Simulation summary

| Crystal | Space group | Functional | E_f [eV/atom] |
|---|---|---|---|
| Sr3Al2Ge4 | C2/m | r²SCAN | -0.6 |
| Mg3Nb2O8 | Cmce | PBE0 | -2.8 |